With DFT (LDA), we obtain for a bilayer of SnSSe (S-Sn-Se from the bottom) on ZrS2 in AbC AbC stacking (sites lettered from the bottom, anions in capitals, strained to a common lattice) (remark: not checked against measurements) an interlayer separation measured between the facing planes of atoms of 2.740 Å, a change in electrostatic potential from the bottom vacuum to the top vacuum of 215.7 mV, an interlayer C-mode frequency (rigid-layer approximation) of 21.1 cm⁻¹ and a rigid-layer compressional mode frequency of 38.6 cm⁻¹.
Calculations on a bilayer of boron phosphide on MoSSe (Se-Mo-S from the bottom) in AbA Bc stacking (sites lettered from the bottom, anions in capitals, strained to a common lattice) with r2SCAN+rVV10 (remark: not checked against measurements) yield an interlayer separation measured between the facing planes of atoms of 3.360 Å, a change in electrostatic potential from the bottom vacuum to the top vacuum of -553.7 mV, an interlayer C-mode frequency (rigid-layer approximation) of 27.5 cm⁻¹, a rigid-layer compressional mode frequency of 56.5 cm⁻¹ and a 2D electron density lost by the bottom layer to the top layer of -7.87 ×10¹² cm⁻².
Calculations on a bilayer of HfSSe (S-Hf-Se from the bottom) on GaSe in AbbA BcA stacking (sites lettered from the bottom, anions in capitals, strained to a common lattice) with rev-vdW-DF2 (remark: not checked against measurements; sensitive to the choice of valence shells) yield an interlayer separation measured between the facing planes of atoms of 3.107 Å.
Calculations on a bilayer of BiTeBr (Br-Bi-Te from the bottom) on BiTeBr (Te-Bi-Br from the bottom) in AbC AcB stacking (sites lettered from the bottom, anions in capitals) with optB86b-vdW (remark: not checked against measurements; sensitive to the choice of valence shells) yield an interlayer separation measured between the facing planes of atoms of 2.951 Å.
Calculations on AbBcBbA BcCaCcB-stacked bilayer WSi2N4 with parallel layer orientation (at +4% biaxial strain, sites lettered from the bottom, anions in capitals) with rev-vdW-DF2 (remark: not checked against measurements) yield an interlayer separation measured between the facing planes of atoms of 2.970 Å, a change in electrostatic potential from the bottom vacuum to the top vacuum of 217.5 mV, an interlayer C-mode frequency (rigid-layer approximation) of 17.1 cm⁻¹, a rigid-layer compressional mode frequency of 27.7 cm⁻¹ and an atom-averaged electrostatic potential of the upper layer minus that of the lower layer of 213.1 mV.
With optB86b-vdW, we obtain for a bilayer of WSiGeN4 (N-Si-N-W-N-Ge-N from the bottom) on MoSi2N4 in AbBcBbA BaAcAaB stacking (sites lettered from the bottom, anions in capitals, strained to a common lattice) (remark: not checked against measurements) an interlayer separation measured between the facing planes of atoms of 2.870 Å, a change in electrostatic potential from the bottom vacuum to the top vacuum of -545.3 mV, an interlayer C-mode frequency (rigid-layer approximation) of 22.9 cm⁻¹ and a rigid-layer compressional mode frequency of 31.2 cm⁻¹.
Calculations on AbbA BaaB stacking of GaSe-type In2SSe (S-In-In-Se from the bottom) on GaSe-type In2SSe (Se-In-In-S from the bottom) (sites lettered from the bottom, anions in capitals) with DFT (LDA) (remark: not checked against measurements) yield an interlayer separation measured between the facing planes of atoms of 2.836 Å, an interlayer C-mode frequency (rigid-layer approximation) of 14.8 cm⁻¹ and a rigid-layer compressional mode frequency of 27.2 cm⁻¹.
Calculations on a bilayer of α-In2Se3-type Ga2Te3 (fourfold side down) in AbBcA BcCaB stacking (sites lettered from the bottom, anions in capitals) with optB86b-vdW (remark: not checked against measurements; rough, as the gap is nearly or fully closed; a layer's own planes slip at some shifts, so it may keep its form only by symmetry; sensitive to the choice of valence shells) yield an interlayer separation measured between the facing planes of atoms of 3.180 Å.
Calculations on a bilayer of ZrSSe (S-Zr-Se from the bottom) on ZrSe2 in AbC AcB stacking (sites lettered from the bottom, anions in capitals, strained to a common lattice) with DFT (LDA) (remark: not checked against measurements; rough, as the gap is nearly or fully closed) yield an interlayer separation measured between the facing planes of atoms of 2.885 Å, a change in electrostatic potential from the bottom vacuum to the top vacuum of 3.9 mV, an interlayer C-mode frequency (rigid-layer approximation) of 13.7 cm⁻¹ and a rigid-layer compressional mode frequency of 34.8 cm⁻¹.
Calculations on a bilayer of α-In2Se3-type In2S3 (fourfold side up) on α-In2Se3-type In2S3 (fourfold side down) in AbBcA BaCcB stacking (at -2% biaxial strain, sites lettered from the bottom, anions in capitals) with r2SCAN+rVV10 (remark: not checked against measurements; a layer's own planes slip at some shifts, so it may keep its form only by symmetry) yield an interlayer separation measured between the facing planes of atoms of 3.029 Å, a change in electrostatic potential from the bottom vacuum to the top vacuum of 0.8 mV, an interlayer C-mode frequency (rigid-layer approximation) of 14.2 cm⁻¹, a rigid-layer compressional mode frequency of 25.3 cm⁻¹, an atom-averaged electrostatic potential of the upper layer minus that of the lower layer of 0.6 mV and a 2D electron density lost by the bottom layer to the top layer of -0.27 ×10¹² cm⁻².
Calculations on a stack of two identically oriented CdCl2 monolayers arranged as AbC AbC (sites lettered from the bottom, anions in capitals) with rev-vdW-DF2 (remark: not checked against measurements) yield an interlayer separation measured between the facing planes of atoms of 2.956 Å, an interlayer C-mode frequency (rigid-layer approximation) of 16.3 cm⁻¹ and a rigid-layer compressional mode frequency of 30.6 cm⁻¹.
Calculations on a stack of two identically oriented GeI2 monolayers arranged as AbC AbC (sites lettered from the bottom, anions in capitals) with DFT (LDA) (remark: not checked against measurements) yield an interlayer separation measured between the facing planes of atoms of 3.199 Å, an interlayer C-mode frequency (rigid-layer approximation) of 14.5 cm⁻¹ and a rigid-layer compressional mode frequency of 26.8 cm⁻¹.
Calculations on a bilayer of ZrSSe (S-Zr-Se from the bottom) in AbC BcA stacking (sites lettered from the bottom, anions in capitals) with r2SCAN+rVV10 yield an interlayer separation measured between the facing planes of atoms of 3.191 Å, an interlayer C-mode frequency (rigid-layer approximation) of 11.5 cm⁻¹ and a rigid-layer compressional mode frequency of 32.7 cm⁻¹.
Calculations on HfSSe (Se-Hf-S from the top) on SnS2 in the AbC AbC stacking (sites lettered from the bottom, anions in capitals, strained to a common lattice) with rev-vdW-DF2 (remark: not checked against measurements; sensitive to the choice of valence shells) yield an interlayer separation measured between the facing planes of atoms of 2.940 Å.
Calculations on a bilayer of GaSe-type Ga2SSe (Se-Ga-Ga-S from the bottom) on ZrS2 in AbC AbbA stacking (sites lettered from the bottom, anions in capitals, strained to a common lattice) with optB86b-vdW (remark: not checked against measurements; sensitive to the choice of valence shells) yield an interlayer separation measured between the facing planes of atoms of 3.039 Å.
With r2SCAN+rVV10, we obtain for ZrSSe (Se-Zr-S from the top) on PtSe2 in the AbC AbC stacking (sites lettered from the bottom, anions in capitals, strained to a common lattice) (remark: not checked against measurements) an interlayer separation measured between the facing planes of atoms of 2.988 Å, a change in electrostatic potential from the bottom vacuum to the top vacuum of -17.3 mV, an interlayer C-mode frequency (rigid-layer approximation) of 17.7 cm⁻¹, a rigid-layer compressional mode frequency of 30.0 cm⁻¹ and a 2D electron density lost by the bottom layer to the top layer of -1.02 ×10¹² cm⁻².
With DFT (LDA), we obtain for ZrSSe (S-Zr-Se from the top) on ZrS2 in the AbC AbC stacking (sites lettered from the bottom, anions in capitals, strained to a common lattice) (remark: not checked against measurements) an interlayer separation measured between the facing planes of atoms of 2.781 Å, a change in electrostatic potential from the bottom vacuum to the top vacuum of 41.7 mV, an interlayer C-mode frequency (rigid-layer approximation) of 23.1 cm⁻¹ and a rigid-layer compressional mode frequency of 44.2 cm⁻¹.
Calculations on a bilayer of PtSSe (S-Pt-Se from the bottom) in AbC AbC stacking (sites lettered from the bottom, anions in capitals) with optB86b-vdW (remark: not checked against measurements; sensitive to the choice of valence shells) yield an interlayer separation measured between the facing planes of atoms of 2.553 Å.
Calculations on a parallel bilayer of MgCl2 on PtSe2 in AbC AbC stacking (sites lettered from the bottom, anions in capitals, strained to a common lattice) with r2SCAN+rVV10 (remark: not checked against measurements) yield an interlayer separation measured between the facing planes of atoms of 3.207 Å, a change in electrostatic potential from the bottom vacuum to the top vacuum of 193.7 mV, an interlayer C-mode frequency (rigid-layer approximation) of 16.9 cm⁻¹, a rigid-layer compressional mode frequency of 32.5 cm⁻¹ and a 2D electron density lost by the bottom layer to the top layer of -4.77 ×10¹² cm⁻².